Q: What does r2SCAN-D4/SMD//B3LYP-D4 with no outer waters and a literature proton hydration energy give for the ionization of the monoanion [WO2(O2)(OH)]⁻ to the dianion [WO3(O2)]²⁻ and H⁺ in aqueous media (ligand, in any protonation state: peroxide) (remark: the same calculation in ωB97M-V/SMD missed its lab check; the method's mean absolute error on like measurements is 4.0 log units)?
A: The acid ionization constant (pK_a) at 25 °C is 11.3.

Task: estimate the RPBE ΔSCF on r2SCAN+rVV10 geometries result for an O atom (bonded to C, and to Ru of the surface; O-C 1.18 Å, O-surface Ru 2.39 Å) of intact adsorbed W(CO)6 on RuAl(110) (clean surface) (surface coverage 1.00 nm⁻²) (remark: its lab check passed, but had no case like this; at best metastable, as a reacted form is lower).
Answer: O 1s binding energy (referenced to the Fermi level, calibrated to one measured line) 532.09 eV

Q: What does r2SCAN+rVV10 give for Mg and Zr co-doped wurtzite GaN (8.33% and 8.33% of cation sites, respectively) ((0001) thin film under +2% biaxial strain, one quasirandom Ga40Mg4Zr4N48 supercell) (remark: this method missed its lab check)?
A: The high-frequency dielectric constant perpendicular to the c axis is 5.74 and the ε_∞ parallel to c is 5.81.

Q: What does RPBE//rev-vdW-DF2 give for the reaction SiBr3CH3* → SiBr2CH3* + Br* on Si-terminated TaSi2(10-12) (remark: the reactant is unbound in this method, so this means little)?
A: The E_a from the adsorbed reactant is 0.66 eV.

Task: estimate the PBE0-D3(BJ) result for the gas-phase reaction Cr(dmap)3 → Cr(dmap)2 + dmap (dmap: 1-dimethylamino-2-propoxo).
Answer: r(Cr-O), leaving ligand, reactant geometry 1.921 angstrom, r(Cr-N), leaving ligand, reactant geometry 2.346 angstrom, sum of Wiberg-Mayer bond orders to the leaving ligand 0.74, QTAIM charge of the leaving ligand in the reactant -0.65 e and electronic bond dissociation energy without fragment relaxation 474 kJ/mol

Task: estimate the r2SCAN+rVV10 result for a Cl atom (bonded to B, and to Zn of the surface) of intact adsorbed BCl3 on amorphous InGaZnO4 with 6.9 OH per nm² (coverage 0.86 per nm²) (remark: one small patch, and a learned potential made the glass; the surface is metastable, as it has a lower form; a bond of the surface opens).
Answer: internuclear distance of the chlorine-boron bond 2.01 angstrom, Cl–Zn bond length to the surface 2.42 angstrom and height relative to the topmost heavy atom of the surface before adsorption -1.3 angstrom

Task: estimate the r2SCAN+rVV10 result for the etch step (*O)3Si(OH) + H3PO4(g) → (*O)2Si(OH)(OPO(OH)2) + *OH (H3PO4 breaking the Si-O back bond) on amorphous SiO2 with 4.1 OH per nm² (at the Si that starts bonded to O at 1.59, O at 1.62, O at 1.64 and O at 1.65 Å, whose 1.65 Å bond breaks, 1.45 nm² cell) (remark: one patch of a glass that a learned potential made; one site of one small amorphous model; the surface is metastable, as it has a lower form).
Answer: vacuum-aligned HOMO level of the starting slab -8.14 eV, lowest unoccupied level of the slab relative to the vacuum level before reaction -1.94 eV and Δμ_z per cell (TS − initial surface, z pointing out of the surface) 0.28 e Å

Q: What does r2SCAN with HSE06 band edges give for Cr_i in B-ditantalum pentoxide (remark: a lower state may be missing; a further charge may be stable; the carriers may be the host's own; a charge may not be stable)?
A: The most positive thermodynamically stable charge state is 6 e.

Q: What does r2SCAN+rVV10 give for a surface Ru atom (bonded to H and 9 Ru; level with the adsorbate-free surface's top heavy atom) beside reacted EtI (split into C2H5 (on Ru) and I (on Ru)) on clean (0001) surface of ruthenium (surface coverage 0.99 nm⁻²) (remark: other products may be lower)?
A: The internuclear distance of the ruthenium-hydrogen bond is 2.03 angstrom, the minimum Ru–Ru bond length is 2.57 angstrom and the Ru-Ru bond length (max) is 2.72 angstrom.

Task: estimate the r2SCAN+rVV10 result for SiMe3(OH) adsorbed on a free monolayer of MoS2 (not dissociated, surface concentration 0.72E14 cm-2).
Answer: closest nonbonded contact between adsorbate O and surface S 3.27 angstrom

Q: What does RPBE + a Boltzmann size-effect model give for YAu2Si2 (I4/mmm) (monocrystalline, zero surface specularity, mean over crystallographic orientations) (remark: not checked against measurements; its bulk resistivity comes from a calculation that missed its lab check)?
A: The 295 K resistivity of a square nanowire, 5 nm × 5 nm cross-section is 52.7 μΩ-cm, the 295 K resistivity of a square nanowire, 10 nm × 10 nm cross-section is 35.6 μΩ-cm, the 295 K resistivity of a square nanowire, 20 nm × 20 nm cross-section is 27.0 μΩ-cm and the 295 K resistivity of a square nanowire, 50 nm × 50 nm cross-section is 22.0 μΩ-cm.

Q: What does rev-vdW-DF2 give for cyclo[CH(SiI3)CHCHCHCH] in the adsorbed state on the silicon-terminated (10-11) facet of the hexagonal polymorph of MoSi2?
A: The ΔZPE_ads is 0.02 eV, the net Bader charge of the adsorbate is -1.14 e, the adsorbate-induced work function change, one adsorbate per 1.07 nm² is -0.40 eV and the highest harmonic vibrational frequency of the adsorbate is 3105 cm^-1.

Task: estimate the LAK on r2SCAN geometries result for an O atom (neighbours In at 2.07 Å (which has 4 O), In at 2.11 Å (5 O), In at 2.26 Å (6 O); 2.43 Å from the defect) at interstitial H (charge 0; as H on metal; nearest metals Ga at 1.9 Å, In at 2.4 Å, In at 2.5 Å, In at 2.6 Å and Ga at 2.9 Å) in amorphous mixed oxide of indium, gallium and zinc in the atomic proportions 3:2:1 (remark: a learned potential made the glass; this form is never the stable one in HSE06).
Answer: oxygen-17 isotropic hyperfine coupling (HFC) -22.3 MHz, smallest-magnitude principal value of the ¹⁷O hyperfine tensor -10.7 MHz, principal ¹⁷O hyperfine coupling constant of intermediate magnitude -11.2 MHz and principal value of A(¹⁷O) with the largest magnitude -44.9 MHz

Task: estimate the rev-vdW-DF2 result for monolayer GaSe on a polar monolayer of α-In2Se3-type Ga2Se3 (1×1 on 1×1 cells, the polar layer strained to fit, the polar layer's dipole away from GaSe, which lies on its sixfold side) (remark: not checked against measurements).
Answer: interlayer adhesion energy 17.01 meV/Å², spacing of the atomic planes bounding the van der Waals gap 3.110 angstrom and vacuum-to-vacuum electrostatic potential step (top minus bottom) -1.007 V

Task: estimate the LAK on r2SCAN geometries result for an O atom (bonded to 2 Ga and 2 Zn at 1.87 to 2.11 Å) in amorphous mixed oxide of indium, gallium and zinc in the atomic proportions 1:3:2 (quenched structure 5, no defects) (remark: such values missed their lab check; a learned potential made the glass).
Answer: C_Q(¹⁷O) -2.64 MHz

Task: estimate the r2SCAN result for (111) cleavage with Y replacing Cu atoms at the fracture plane in Cu (copper) (Fm-3m) (4.52 Y atoms/nm² (1 per 4 primitive surface cells), charge-neutral supercell, cleaved between atomic layers 2.06 Å apart) (remark: this method missed its lab check).
Answer: change in relaxed cleavage energy per yttrium atom (energy of segregation from the crystal to the cleaved surface, negative means embrittlement) -2.07 eV and relative change in relaxed cleavage energy compared with the pristine crystal -47.8 %

Task: estimate the r2SCAN on r2SCAN+rVV10 geometries result for a surface O atom (bonded to H and 2 Al, and to Zr of the adsorbate; donating 2 H bonds to O; level with the adsorbate-free surface's top heavy atom; one of 2 alike) beside the adsorbed product of the step O-H* + ZrCl4 → O-ZrCl3* + HCl on hydroxylated α-Al2O3(0001) surface with 15.3 bridging OH groups per nm² (surface coverage 0.73 nm⁻²) (remark: the product may have lower forms).
Answer: ground-state partial charge on O from Bader analysis -1.50 e, q_Bader(O) with the core hole (hole charge included) -0.96 e and peak-to-peak variation of the initial-state oxygen 1s shift among like atoms 0.35 eV

Q: What does PBEsol on r2SCAN+rVV10 geometries give for an isolated slab with 5 metal-atom layers built from bulk P21/c HfO2 in the (-111) orientation (with 3 adsorbed HCl per face in a 44 Å² surface unit cell) (remark: not checked against measurements)?
A: The surface energy σ (mean of both faces, relative to the crystal and free HCl at 0 K) is -0.28 J/m^2, the formation energy relative to monoclinic P21/c bulk and gas-phase HCl at 0 K is -76.5 meV per cation and the reaction energy per HCl taken up by the bare film (negative if exothermic) is -1.323 eV.

Q: What does HSE06 (partly with r2SCAN force constants) + T-matrix and Boltzmann transport give for S on C's site in C (Fd-3m) (neutral, 1e20 defects/cm³) (remark: the same calculation in r2SCAN missed its lab check; from a small supercell, whose images affect the defect strongly; the force constants are rough)?
A: The lattice thermal conductivity at 300 K with a boundary scattering length of 20 nm is 58.1 W m-1 K-1, the lattice thermal conductivity at 300 K with a boundary scattering length of 100 nm is 138 W m-1 K-1 and the lattice thermal conductivity at 300 K with a boundary scattering length of 1000 nm is 243 W m-1 K-1.

Task: estimate the r2SCAN+rVV10 with HSE06 band edges result for Hf on As's site in As2Se3 (C2/m) (on the 4i site with 6 Se neighbours at a mean 2.68 Å, with the pure elements as reservoirs) (remark: not checked against measurements).
Answer: formation energy (E_F = E_g/2) -3.85 eV and stable charge state q at midgap E_F 1 e

Task: estimate the r2SCAN result for interstitial Cr in ZrO2 (P42/nmc) (remark: a lower state may be missing).
Answer: number of unpaired electrons in the +6 charge state 0.0, number of unpaired electrons in the +5 charge state 3, number of unpaired electrons in the +4 charge state 2, number of unpaired electrons in the +3 charge state 3, number of unpaired electrons in the +2 charge state 2 and number of unpaired electrons in the +1 charge state 1

Q: What does rev-vdW-DF2 give for NiCp adsorbed on Si-terminated NiSi2(111)?
A: The net Bader charge of the adsorbate is -0.64 e, the adsorbate-induced work function change, one adsorbate per 1.15 nm² is -0.42 eV and the highest harmonic vibrational frequency of the adsorbate is 3133 cm^-1.

Q: What does PBEsol give for polar orthorhombic (Pca21) Hf0.5Zr0.5O2 with Ce on 12.5% of the cation sites ((111) film, 0% biaxial strain, Hf14Zr14Ce4O64 SQS cell, single domain, axis 1 = long axis, axis 3 ∥ P (fluorite reference)) (remark: not checked against measurements)?
A: The effective piezoelectric coefficient d33,f of a clamped film along the film normal is -2.26 pm/V.

Task: estimate the harmonic transition-state theory on RPBE//rev-vdW-DF2 result for the reaction SiCl3N(CH3)2* → N(CH3)2* + SiCl3* on Si-terminated IrSi(011) (axes b < a < c) (remark: only an estimate, as no saddle converged; further bonds break past the saddle).
Answer: 300 °C reverse rate constant per site at unit coverages, log10(k/s⁻¹) -2.2 and log10 of the reactive sticking coefficient at 300 °C -12.6